1. Ti vacancy in a stack of monoclinic HfO2(010) between TiN(001) electrodes with 7.5 more O per nm², within the electrode, d = 4.4 Å from interface 1, site with 6 N bonds, 9.4×10¹³ cm^-2: r2SCAN meta-GGA (remark: one site in one model) shortest distance across the vacancy, N-N 2.97 Å